DFT (r2SCAN) predicts that vanadium on the Sn site in O4SnSr2 (P42/ncm) (sublattice concentration 1/4) has a net spin moment of the cell of 1.001 μB and a largest spin moment on one atom of 0.973 μB.

HISS predicts that neutral V_O in hexagonal AgNiO2 (P63/mmc) (32 atoms per supercell) has a net spin moment of the cell of 8.024 μB.

TASK predicts that Sb substituting for Ge in Li2PbGeCl6 (R3) (1 in 4) has a net spin moment of the cell of 0.992 μB and a largest spin moment on one atom of 0.420 μB.

DFT (r2SCAN) predicts that a neutral Mg-on-Mn antisite in Li2MgMnF6 (R3) (40-atom cell) has a net spin moment of the cell of 15 μB and a largest spin moment on one atom of 4.394 μB.

BEEF-vdW gives P_S (next to 2 Cr) in CrLaS3 (Pnma) (sublattice concentration 1/24) a net spin moment of the cell of 23 μB and a largest spin moment on one atom of 2.918 μB.

PBEsol+SOC gives Mo_Ti in ilmenite NiO3Ti (doped with 7.14% molybdenum) (remark: not the ground state; doubtful) a net spin moment of the cell of 25.97 μB, a largest spin moment on one atom of 1.502 μB and a largest orbital moment on one atom, in size of 0.145 μB.

DFT-PBEsol predicts that Ru_Fe in FeLiO6Sn2 (C2/c) (sublattice concentration 1/4) (remark: not the ground state) has a net spin moment of the cell of 16 μB and a largest spin moment on one atom of 3.848 μB.

optB86b-vdW predicts that neutral V_Ga in AlGaMg3N4 (Cc) (36 atoms per supercell) (remark: doubtful) has a net spin moment of the cell of 2.925 μB.

DFT-PBEsol predicts that Ag_Cd in CdO6Pt3 (Cmmm) (sublattice concentration 1/4) (remark: doubtful) has a net spin moment of the cell of 0.087 μB and a largest spin moment on one atom of 0.032 μB.

MS-B86bl gives Rh_Al in sodalite-type Al6Ca4O13 (sublattice concentration 1/12) a net spin moment of the cell of 2.002 μB and a largest spin moment on one atom of 1.311 μB.

r2SCAN+rVV10 predicts that Ge_Ga in Ga2SSe2 (I41md) (sublattice concentration 1/12) (remark: doubtful) has a net spin moment of the cell of 0.333 μB and a largest spin moment on one atom of 0.055 μB.

r2SCAN+rVV10 predicts that neutral Te_Cr in Cr2SnTe4 (I41/amd) (28 atoms per supercell) has a net spin moment of the cell of 22 μB and a largest spin moment on one atom of 3.524 μB.

DFT (r2SCAN) predicts that Cu_Ni in wolframite NiO4W (sublattice concentration 1/4) has a net spin moment of the cell of 7 μB and a largest spin moment on one atom of 1.674 μB.

SCAN+rVV10 gives Mo substituting for Ge in rutile GeO2 (P42/mnm) (1 in 16) a net spin moment of the cell of 2 μB.

DFT (r2SCAN) gives neutral V_Te in FePTe (P21/c) (36 atoms per supercell) a net spin moment of the cell of 2 μB and a largest spin moment on one atom of 1.101 μB.

hybrid DFT (HSE06) gives a neutral Ni vacancy (site 2 of 2) in CaNi2RuO6 (R3) (40-atom cell) a net spin moment of the cell of 20 μB and a largest spin moment on one atom of 1.813 μB.

DFT-PBEsol predicts that Sb_Bi in BiGdO4 (C2/c) (sublattice concentration 1/4) has a net spin moment of the cell of 28 μB and a largest spin moment on one atom of 6.862 μB.

DFT-PBEsol predicts that a neutral As vacancy (site 3 of 6) in In5AlAs6 (Pm) (24-atom cell) (remark: doubtful) has a net spin moment of the cell of 0.000 μB and a largest spin moment on one atom of 0.000 μB.

DFT-PBEsol predicts that La_Ca in kutnohorite C2CaMnO6 (sublattice concentration 1/4) has a net spin moment of the cell of 19 μB and a largest spin moment on one atom of 4.358 μB.

mBEEF predicts that Sr substituting for Na in Cs2NaLi3As2 (Pm) (1 in 4) (remark: doubtful: the moment doesn't fit the electron count, so bands are partly filled on this k-mesh) has a net spin moment of the cell of 0.750 μB and a largest spin moment on one atom of 0.043 μB.

DFT (LDA) predicts that Zn_Al in AlClS (P21/m) (sublattice concentration 1/8) has a net spin moment of the cell of 0.999 μB and a largest spin moment on one atom of 0.246 μB.

BEEF-vdW gives neutral V_As (site 1 of 3) in As3BGa4Sb2 (R3m) (40 atoms per supercell) (remark: doubtful: the moment doesn't fit the electron count, so bands are partly filled on this k-mesh) a net spin moment of the cell of 0.556 μB and a largest spin moment on one atom of 0.086 μB.

r2SCAN+rVV10 gives Sn substituting for As in AsOF (Pna21) (1 in 8) a net spin moment of the cell of 1 μB and a largest spin moment on one atom of 0.399 μB.

GAM gives Ir substituting for Co (next to 8 Co) in Co3Ga (Fm-3m) (1 in 24) (remark: doubtful) a net spin moment of the cell of 36.75 μB.